Within a tunnelling model on r²SCAN (VASP, relaxed), silicon contacted by amorphous Ti₀.₅₀Si₀.₅₀ (sample 14) with B in place of Si at site 1 of plane 3 (4 neighboring Si atoms) is found to have a base-10 logarithm of the contact resistivity in Ω·cm² of -9.15.